DFT results

compound & symmetry & system & theory & remark & result \\
\hline
TaPd$_2$Au & I4/mmm & - & HSE06 hybrid DFT & - & mean atomic volume 16 Å3/atom \\
CoNi$_3$Si$_4$ & R3 & biaxially strained by +3% in the (11$\bar{2}$0) plane & MACE-MPA-0 (machine-learned potential) & - & E$_{strain}$ 18.19 meV per atom; direction-averaged in-plane stress σ$_{ip}$ (positive for tension) 8.437 GPa \\
SrLaGa$_8$ & C2/m & biaxially strained by +1% in the (001) plane & PET-MAD-S 1.6 (machine-learned potential) & - & mean atomic volume 21 Å3/atom \\
TiMoS$_2$Te$_2$ & P$\bar{6}$m2 & lattice parameters set to HfMoS$_2$Te$_2$ values & rev-vdW-DF2 & doubtful: a control may not isolate what it is meant to, or may not be quite as described & modulus of rigidity (Hill average) 17.88 GPa; aggregate Young's modulus Y (VRH) 44.15 GPa; single-crystal elastic constant C11 108.0 GPa; single-crystal elastic constant C12 27.11 GPa; single-crystal elastic constant C13 8.30 GPa; single-crystal elastic constant C33 21.87 GPa \\
SnPbGe$_3$Si & Cc & - & DFT (PBEsol) & doubtful: it relaxed to a cell whose proportions differ from the given one's by over 8% & computed energy gap 0.0 eV \\
ScPdGa & P6$_3$/mmc & - & DFT (PBEsol) & - & mass density 7.332 g/cc; mean nearest-neighbor separation 2.666 angstrom; cell length a 4.377 angstrom; c 6.037 angstrom; min. NN distance for Pd 2.527 angstrom \\
Hf4MoWPb2 & P4/mmm & - & r2SCAN meta-GGA & - & mean atomic volume 20 Å3/atom \\
Y$_5$Sc$_3$Sb$_8$ & R$\bar{3}$m & - & HSE06 hybrid DFT & - & computed energy gap 0.0 eV \\